DFT results

r²SCAN+rVV10 predicts that an unsupported orthorhombic SnO₂(100) film (α-PbO₂ type, Pbcn, 2 cation layers) (Miller indices referred to a 4.7 × 5.7 × 5.2 Å cell, clean surface) (remark: not checked against measurements) has an ECoN in cation layer 1 from the surface (mean of both sides) of 4.8.

RPBE//rev-vdW-DF2 predicts that the reaction CH3OH* → CH3O* + H* on Rh(211) precovered with 9.4 CO per nm² (1.07 nm² cell) (remark: the layer rearranges into a higher form than its reference, and a lower one may exist) has a reverse barrier height, Eb,rev, from products at infinite separation on the surface of 0.54 eV and a ΔEa,app (covered − clean), with gas-phase reference states of 0.98 eV.

HSE gives the Be_Al–Zn_Al complex in aluminum nitride (charge +1, spin 3/2, about Cs symmetry, nucleus: Al with 4 N at 1.87 to 1.89 Å, 1.89 Å from the atom with the most spin) (remark: a lower, rearranged state exists; a state with opposed spins is lower; the ground state is unsure; the isotropic part lacks core polarization) an isotropic hyperfine parameter a for ²⁷Al of -7.94 MHz and a ²⁷Al anisotropic hyperfine constant b (A∥ = a + 2b) of 0.30 MHz.

ωB97X-D3(BJ) predicts that the reactant complex of the gas-phase ligand exchange Mo(CH2CHCH2)Cp(CO)2 + AlH(CH3)2 → MoHCp(CO)2 + Al(CH2CHCH2)(CH3)2 (spin singlet) has a Mo–C separation for the bond that undergoes scission in the reaction of 2.20 Å, a Mo-C Mayer bond order (bond broken by the reaction) of 1.98, an Al–H separation for the bond that undergoes scission in the reaction of 1.61 Å, an Al-H Mayer bond order (bond broken by the reaction) of 0.90, a molybdenum–hydrogen distance for the bond that the reaction forms of 4.06 Å and a bond order (Mayer) of the Mo–H bond formed on going from reactants to products of 0.00.

HSE06 ΔSCF on r²SCAN geometries gives Ge on Al's site next to Zr on Al's site in alpha-Al2O3 (space group R-3c) (charge -2, atom: Zr with 6 O at 2.00 to 2.24 Å, part of the defect) (remark: such values missed their lab check, which had only other elements; less sure, as charge may have moved towards the hole) a Zr 3d core-level shift with respect to Zr_Al in the +1 charge state of -3.33 eV.

RPBE ΔSCF on r²SCAN+rVV10 geometries gives an N atom (bonded to 2 C and Hf; one of 2 alike) of intact adsorbed Hf(NEtMe)4 on bare Al(111) (coverage 0.69 per nm²) (remark: not checked against measurements; the hole is probably overscreened in this small cell) a core-level N 1s binding-energy shift (relative to N bonded to 2 C and Hf in gaseous Hf(NEtMe)4, after adding the adsorbate-free surface's work function) of -0.14 eV.

r²SCAN predicts that polar orthorhombic (Pca21) HfO2 with uncompensated vacancies on 3.12% of the O sites (clamped to the polar phase's (001) plane at +2% biaxial strain, in its own lowest orientation, Hf32O62 cell) (remark: not checked against measurements) has a ΔE relative to the polar Pca2_1 film of -9.3 meV per formula unit.

HSE06 on r²SCAN geometries predicts that an O atom (bonded to 2 Ga and 1 Zn; 2.72 Å from the defect) at interstitial H (charge -1; as H on metal; nearest metals Ga at 1.5 Å, Ga at 2.5 Å, Ga at 2.8 Å, Ga at 3.0 Å and Ga at 3.1 Å) in amorphous Ga-Zn oxide (Ga:Zn = 2:1) (remark: such values missed their lab check; a learned potential made the glass; usually not the lowest form at this charge) has an oxygen-17 quadrupolar coupling C_Q of 6.69 MHz.

r²SCAN molecular dynamics gives the recoil ejection of NH from the surface of a-Si₂N₂O (NH₂: 1.7 nm⁻², OH: 3.4 nm⁻², NH: 3.4 nm⁻²) (surface-normal impulse toward the vacuum on all of NH, linked to the slab by 2 N–Si bonds, its N located 1.94 Å below the uppermost atom, 1.18 nm² cell at 0 K) (remark: not checked against measurements; a learned potential made the glass) an estimated outward kinetic energy Ek retained by NH after ejection by a recoil of 10.66 eV of 0.83 eV.

DFT-LDA gives polar orthorhombic Hf₀.₅Zr₀.₅O₂ (space group Pca2_1) with 6.25% of the cations replaced by Si and 6.25% by Ce (zero stress, one Hf₁₄Zr₁₄Si₂Ce₂O₆₄ special quasirandom structure (SQS)) (remark: not checked against measurements) a theoretical VBM–CBM gap (counting any defect levels) of 2.26 eV.

r²SCAN predicts that the C_i–S_Ru defect pair in ruthenium metal (space group P6₃/mmc) (96-site supercell, pair distance 4.73 Å, no shared host neighbors, C coordinated to 6 Ru) (remark: not checked against measurements; the interaction reaches far, so further shells and periodic images may matter) has a binding energy (positive for attraction) of 0.203 eV.

PBEsol on r²SCAN+rVV10 geometries predicts that perovskite BaTiO3 with 2 Y for Ba and 2 Al for Ti in 8 formula units (one quasi-random cell, stress-free, space group Cm, pseudocubic axes a ≤ b ≤ c) (remark: not checked against measurements) has an average BEC of O along a of -2.95 e, an average Born effective charge of O along the b axis of -2.95 e and a mean cc component of the Born effective charge tensor of O of -2.80 e.

HSE predicts that S on O's site next to Zr on Si's site in α-quartz SiO2 (space group P3221) (charge +1, spin 1/2, about C1 symmetry, nucleus: Si with 3 O at 1.60 Å and 1 S at 2.13 Å, 2.13 Å from the atom with the most spin) (remark: the isotropic part lacks core polarization) has a ²⁹Si Fermi contact term of 26.5 MHz and an anisotropic HF interaction constant b for ²⁹Si (defined by A∥ = a + 2b) of 0.53 MHz.

r²SCAN gives Pt migration by the vacancy mechanism in V2N (space group P-31m) (on V's site, paired with a vacancy of V) (remark: not checked against measurements; activation energies built on it missed their lab check) an in-plane migration barrier, (001) plane of 2.57 eV, an upper bound on the migration barrier for three-dimensional diffusion of 2.72 eV and a peak energy of the highest impurity–vacancy exchange step, measured from the most strongly bound impurity–vacancy pair of 1.31 eV.

r²SCAN gives an O atom (bonded to 1 In, 1 Ga and 1 Zn; 3.43 Å from the defect) at an O vacancy holding two H (charge 0; as two H on metals; the missing O was bonded to 2 In and 1 Ga; nearest metals Ga at 1.8 Å, In at 2.1 Å, In at 2.5 Å, Ga at 3.0 Å and Zn at 3.0 Å) in non-crystalline In–Ga–Zn oxide with [In]:[Ga]:[Zn] = 2:3:1 (remark: not checked against measurements; a learned potential made the glass; with the core hole its sign may differ) an O 1s binding energy shift without final-state effects, relative to the O average in the defect-free film of -0.23 eV and a defect-induced initial-state shift in the O 1s binding energy of the same atom of -0.17 eV.

r²SCAN+rVV10 gives (Gd, H) co-doped rutile TiO₂ (1 Ti-site Gd and 1 interstitial H in 16 f.u.) (lowest in energy of the arrangements tried, relaxed to σij = 0, P1 space group, indexed on the ideal rutile cell with a ≤ b) (remark: this method missed its lab check; the rutile cell can't hold a distortion that may lower it; the cell is polar, so this may be a frozen ferroelectric's response; undoped rutile TiO2 comes out much too soft) a soft phonon frequency for polarization along a of 51 1/cm, a b-axis soft-mode frequency of 55 1/cm, an ω_soft (E ∥ c) of 82 1/cm, a relative weight of the soft mode in the phonon part of the permittivity (E ∥ a) of 0.12, a relative weight of the soft mode in the phonon part of the permittivity (E ∥ b) of 0.27 and a soft-mode fraction of the ionic dielectric constant along c of 0.26.